At the Boltzmann equation in PET-MAD, on a structure that the potential relaxed and DFT didn't level, Rb2Na3TaO5 [C2/c, #15] (temperature: 300) shows a mean lattice thermal conductivity at 300 K by the Boltzmann equation in a learned potential of 1.29 W/(m K), a lattice thermal conductivity in its best direction at 300 K by the Boltzmann equation in a learned potential of 1.63 W/(m K), a lattice thermal conductivity in its worst direction at 300 K by the Boltzmann equation in a learned potential of 1.00 W/(m K), a ratio of the best direction's lattice thermal conductivity to the worst's at 300 K by the Boltzmann equation in a learned potential of 1.63, a mean lattice thermal conductivity with one isotope of each element at 300 K by the Boltzmann equation in a learned potential of 1.29 W/(m K) and a mean width of the phonons, as a share of their frequency, at 300 K by the Boltzmann equation in a learned potential of 4.1 %.
According to r2SCAN+rVV10, LaZnAsTe [R3m, #160] has a density of 5.74 g/cm³, an energy above competing phases of 223 meV/atom and a cohesive energy of 3.85 eV/atom.
According to r2SCAN, Na2TeO4 (sodium tellurate) [Cmmm, #65] has a density of 3.90 g/cm³, an energy above competing phases of 47 meV/atom and a cohesive energy of 3.77 eV/atom. Experimentally, Na2TeO4 (orthorhombic, Pbcn) has a density of 4.28 g/cm³ (measured density).
At the r2SCAN level, Mo6Be2C7 [R3m, #160] shows a density of 7.85 g/cm³, an energy above competing phases of 17 meV/atom, a cohesive energy of 6.47 eV/atom and a states at Fermi level of 0.20 per eV per atom.
At the GLLB-SC level, SrMg5SbAs3 [P3m1, #156] shows a calculated excess of the least direct gap over the band gap in GLLB-SC of 0.10 eV.
According to r2SCAN, chalcopyrite silver aluminum selenide has an electronic permittivity by r2SCAN of 6.13.
At the r2SCAN+rVV10 with independent particles and HSE06's gap, at long wavelengths level, CsZnPO4 (cesium zinc phosphate) [Pnma, #62] shows a long-wave birefringence by independent particles of 0.013 and a long-wave refractive index by independent particles of 1.62.
According to r2SCAN, C15 CaPt2 [Fd-3m] has a share of sunlight that a flat surface absorbs of 37 %, a plasmonic quality −ε1/ε2 at 633 nm of 0.39, a reflectance at 633 nm of 59 %, a transmittance of daylight through a film 10 nm thick of 28 %, a contrast of the reflectance between polarisations at 633 nm of 0 points and a ratio of the second-greatest to the greatest of the three principal plasma energies of 1.